We ran HSE06 on cobalt incorporated on the zirconium sublattice (Co$_{\mathrm{Zr}}$) in rocksalt ZrC (Fm$\bar{3}$m) (1-in-16 replacement) and found that its N(E) within ~0.4 eV of E$_F$ is 0.150 states/eV per atom.
We ran CAM-B3LYP on silicon incorporated on the tin sublattice (Si$_{\mathrm{Sn}}$) (8-fold site) in Sr$_5$Sn$_3$ (Fmmm) (1-in-12 replacement) and found that its calculated largest E$_g$ near the Fermi energy is 1.914 eV and its calculated energy separation between the highest filled and lowest empty states is 1.914 eV.
When a neutral gallium vacancy (Vac$_{\mathrm{Ga}}$) in VMnCo$_4$Ga$_2$ (R$\bar{3}$m) (relative to the pure elements, supercell of 32 atoms) is calculated with PBEsol, the defect formation energy is 3.2 eV.
We ran LDA on a (001)-cut slab of KHgSe (thickness t ≈ 7 Å (ordered-cell indices)) and found that its ionization potential (IP) is 3.6 eV.
When the (010) facet of PbSnSSe (P2$_1$/m) (6.3 Å thin film) is calculated with HSE12s, the ionization potential (IP) is 4.7 eV.
When As substituting for Pt in Pt2Al3 (P-3m1) (1 in 18) is calculated with optB86b-vdW (remark: doubtful: it includes the strain energy of another functional's geometry), the substitution energy is 3.3 eV.
We ran PBEsol on a neutral yttrium-on-magnesium antisite (next to 10 Mg, 1 Mn and 1 Y) in MnYMg14 (P-6m2, no. 187) (32-atom cell, from the pure elements) and found that its defect formation energy is -0.1 eV.
When mercury incorporated on the indium sublattice (Hg$_{\mathrm{In}}$) (site 4 of 4) in Ca$_2$LaIn$_9$ (P4/mmm) (1-in-18 replacement) is calculated with BEEF-vdW (remark: doubtful: it includes the strain energy of another functional's geometry), the substitution energy is 0.2 eV.